Computed values

1. adsorbate-free W(110), surface W atom (bonded to 10 W, and to C and Al of the adsorbate; 0.1 Å above the adsorbate-free surface's top heavy atom; one of 2 alike) beside intact adsorbed AlEt3, coverage 0.88 per nm²: r2SCAN on r2SCAN+rVV10 geometries (remark: at best metastable, as a reacted form is lower) Bader charge of W (ground state) -0.08 e, Bader charge of W (with the core hole, counting its charge) -0.70 e, range of the initial-state W 4f7/2 shifts over the like atoms (highest less lowest) 0.13 eV